Calculated properties

| Compound | Space group | System | Functional | Remark | Result |
|---|---|---|---|---|---|
| B2 NiAl | Pm-3m | Cu on Al's site | r2SCAN | not checked against measurements | triply degenerate eigenvalue of the elastic dipole tensor (> 0 for dilatation of the crystal) -2.1 eV |
| pyrrole adsorbed on α-cristobalite SiO2(101) with 2.4 OSiMe3 and 2.4 OH per nm² | - | molecularly adsorbed at 0.61 per nm² | r²SCAN+rVV10 | one of several forms of this termination | substrate deformation energy E_def,sub 0.04 eV; ΔE_def of the adsorbate 0.01 eV; adsorbate-surface interaction energy relative to the deformed fragments -0.68 eV; non-local van der Waals contribution to the adsorption energy -0.30 eV |